Calculated properties

rev-vdW-DF2 predicts that the reaction Mo(C6H6)2(NH3)* → Mo(C6H6)(NH3)* + C6H6* on Mo/N-terminated β-Mo2N(001) has a length of the breaking Mo-C bond in the transition state of 3.22 Å, a modulus of the imaginary harmonic frequency of the transition structure on a rigid slab of 21 1/cm, a q$_{ads}$(TS), net Bader charge of -1.23 e and a ΔZPE‡ (forward) of -0.04 eV.